{"compound": "AcMoB2O6", "space_group": "R-3, No. 148", "method": "r2SCAN+U", "J_s [T]": 0.28}
{"compound": "Au3CuBa2", "space_group": "Fmmm, No. 69", "method": "DFT-r2SCAN", "ε_2^inter(0.5 eV)": 26, "ε_2^inter(0.75 eV)": 23, "ε_2^inter(1 eV)": 11, "ε_2^inter(1.25 eV)": 9.5, "ε_2^inter(1.5 eV)": 13, "ε_2^inter(2 eV)": 13}
{"compound": "Mo4Eu2O15", "space_group": "P-1, No. 2", "method": "DFT-r2SCAN", "average QTAIM charge of Eu [e]": 2.24, "average QTAIM charge of Mo [e]": 2.78, "average QTAIM charge of O [e]": -1.04}
{"compound": "Sn3AgPd12", "space_group": "P4/mmm, No. 123", "method": "DFT-r2SCAN", "volume-specific absorption cross-section σ_abs/V of a small sphere in H₂O (400–700 nm) [μm²/μm³]": 16, "volume-specific absorption cross-section σ_abs/V of a small sphere in H₂O (700–1350 nm) [μm²/μm³]": 3.5}
{"compound": "NbNa2Se3", "space_group": "P-1, No. 2", "method": "DFT-r2SCAN", "average electron effective mass [m_e]": 2.00}
{"compound": "SnPt4Pd4", "space_group": "I4/mmm, No. 139", "method": "DFT-r2SCAN", "V/N [Å³ per atom]": 15.5}
{"compound": "nickel trialuminide (NiAl3)", "space_group": "Pnma, No. 62", "method": "DFT-r2SCAN", "ε_2^inter(3 eV)": 24, "ε_2^inter(5 eV)": 7.9}
{"compound": "Ga9Rh3Eu2", "space_group": "Cmcm, No. 63", "system": "Mössbauer hyperfine parameters of 151Eu", "method": "DFT-r2SCAN", "isomeric shift of Eu referred to EuF3 [mm/s]": -7.9, "quadrupolar coupling constant at the Eu nucleus [mm/s]": -2.25, "europium electric field gradient (V_zz) [×10²¹ V/m²]": -1.79, "EFG asymmetry (Eu)": 0.39}
{"compound": "La4SnGeO", "space_group": "Cmcm", "system": "119Sn Mössbauer spectrum", "method": "DFT-r2SCAN", "Sn isomer shift δ (vs. CaSnO3 or SnO2) [mm/s]": 1.85, "QS(Sn) [mm/s]": -0.36, "tin electric field gradient (V_zz) [×10²¹ V/m²]": 4.14, "EFG asymmetry (Sn)": 0.56}
{"compound": "Y6GeC2Se3", "space_group": "C2/m, No. 12", "method": "DFT-r2SCAN", "ε_2^inter(3 eV)": 6.2, "ε_2^inter(5 eV)": 7.3}
{"compound": "In2YSr", "space_group": "P4/mmm, No. 123", "method": "DFT-r2SCAN", "lightness in the CIE L*a*b* color space": 83, "a*": -1, "CIELAB yellow-blue coordinate b*": -3, "chroma in the CIE L*a*b* colour space": 4}
{"compound": "Zr2Lu2O7", "space_group": "C2/m, No. 12", "method": "DFT-r2SCAN", "E(VB) − E(VB−1) [eV]": 0.19}
{"compound": "Pt2VTi", "space_group": "P4/mmm, No. 123", "method": "DFT-r2SCAN", "number of 3d electrons per titanium atom in filled states": 2.9, "centre of gravity of the occupied Ti 3d states with respect to the Fermi energy [eV]": -2.22, "number of 3d electrons per vanadium atom in filled states": 3.9, "centre of gravity of the occupied V 3d states with respect to the Fermi energy [eV]": -1.92, "number of 5d electrons per platinum atom in filled states": 8.9, "centre of gravity of the occupied Pt 5d states with respect to the Fermi energy [eV]": -4.28}
{"compound": "PbFe3C4O12", "space_group": "C2, No. 5", "method": "r2SCAN+U", "net spin moment [μB/atom]": 0.20}
{"compound": "La4Ba2Sb3N2", "space_group": "I4/mmm, No. 139", "method": "r2SCAN+rVV10", "first-neighbor distance r(La–N) [angstrom]": 2.53, "first-neighbor distance r(Ba–N) [angstrom]": 2.74, "first-neighbor distance r(La–Sb) [angstrom]": 3.35}
{"compound": "CdSb-type zinc monoantimonide", "method": "r2SCAN with spin–orbit coupling", "VB spin splitting [meV]": 0.00, "linear spin-splitting coefficient for holes [eV Å]": 0.00, "spin splitting Δ_CB [meV]": 0.00, "spin-splitting parameter α of the conduction band [eV Å]": 0.00}
{"compound": "RuZrSc", "space_group": "Cmcm, No. 63", "method": "DFT-r2SCAN", "R(450 nm) [%]": 51, "R(550 nm) [%]": 54, "R(633 nm) [%]": 57, "R(650 nm) [%]": 57}
{"compound": "serrabrancaite (MnPO4·H2O)", "method": "r2SCAN+U", "number of 2p electrons per oxygen atom in filled states": 5.0, "centroid of the occupied O 2p PDOS (E_VBM = 0) [eV]": -3.49}
{"compound": "Ga2Pd3Mn", "space_group": "P2/m, No. 10", "method": "DFT-r2SCAN", "largest on-site spin moment (sphere-integrated) [Bohr magnetons]": 4.15}
{"compound": "ScAc2Tl3Se6", "space_group": "C2/m, No. 12", "method": "r2SCAN+rVV10", "V/N [Å³ per atom]": 31.0}
{"compound": "V4Mn2Na6O15", "space_group": "P2/c, No. 13", "method": "r2SCAN+U", "average QTAIM charge of Na [e]": 0.89, "average QTAIM charge of Mn [e]": 1.62, "average QTAIM charge of V [e]": 2.25, "average QTAIM charge of O [e]": -1.17}
{"compound": "SrCuAuP", "space_group": "P4/nmm", "method": "DFT-r2SCAN", "strontium electric field gradient (V_zz) [×10²¹ V/m²]": -1.47, "EFG asymmetry (Sr)": 0.00, "magnitude of the Sr quadrupole coupling constant [MHz]": 10.8, "position of the highest-frequency peak in the strontium NQR spectrum [MHz]": 1.80, "copper electric field gradient (V_zz) [×10²¹ V/m²]": 1.51, "EFG asymmetry (Cu)": 0.00}
{"compound": "Mn2BaO4", "space_group": "P21/m, No. 11", "method": "r2SCAN+U", "first-order pressure coefficient of the electronic gap [meV/GPa]": -31.5, "theoretical band gap volume deformation potential [eV]": 2.88, "theoretical volume deformation potential of the minimum direct band gap [eV]": 2.70, "logarithmic volume derivative of the magnetic moment": 0.18, "bulk modulus [GPa]": 91.3}
{"compound": "Co3Hf5", "space_group": "P63/mcm, No. 193", "method": "DFT-r2SCAN", "modulus of the Co atomic spin moment with SO coupling [Bohr magnetons]": 0.12}
{"compound": "Au5Ag6Pd", "space_group": "C2/m, No. 12", "method": "DFT-r2SCAN", "volume-specific absorption cross-section σ_abs/V of a small sphere in H₂O (400–700 nm) [μm²/μm³]": 35, "volume-specific absorption cross-section σ_abs/V of a small sphere in H₂O (700–1350 nm) [μm²/μm³]": 1.9}
{"compound": "AlCdAgTe3", "space_group": "Cm, No. 8", "method": "r2SCAN+rVV10", "elastic tensor component C44 [GPa]": 17.8, "elastic tensor component C55 [GPa]": 16.7, "elastic tensor component C66 [GPa]": 10.6, "elastic tensor component C15 [GPa]": -2.1, "elastic tensor component C25 [GPa]": -4.9, "elastic tensor component C35 [GPa]": 6.3}
{"compound": "PtIrZrSc", "space_group": "F-43m, No. 216", "method": "DFT-r2SCAN", "density of electronic states at ε_F [per eV per atom]": 0.67}
{"compound": "Cd2VO3(PO4)", "space_group": "Cm", "method": "DFT-r2SCAN", "first-neighbor distance r(P–O) [angstrom]": 1.53, "first-neighbor distance r(V–O) [angstrom]": 1.68, "first-neighbor distance r(Cd–O) [angstrom]": 2.20}
{"compound": "C2H3ClOS", "space_group": "Pnma", "method": "r2SCAN+rVV10", "first-neighbor distance r(C–H) [angstrom]": 1.09, "first-neighbor distance r(C–O) [angstrom]": 1.19, "first-neighbor distance r(C–S) [angstrom]": 1.73, "first-neighbor distance r(C–Cl) [angstrom]": 1.80}
{"compound": "InY5", "space_group": "Cm, No. 8", "method": "DFT-r2SCAN", "density of electronic states at ε_F [per eV per atom]": 0.64}
{"compound": "Cu4Pd7Ti", "space_group": "P-3m1, No. 164", "method": "DFT-r2SCAN", "resistivity–mean free path product along the worst axis [×10⁻¹⁶ Ω m²]": 20.8}
{"compound": "Zn3Rh4V", "space_group": "R-3m, No. 166", "method": "DFT-r2SCAN", "modulus of rigidity [GPa]": 82.8, "Young's modulus E [GPa]": 220, "Poisson coefficient": 0.33, "crystal density [g/cm³]": 10.3, "bulk modulus [GPa]": 212, "A^U": 0.53}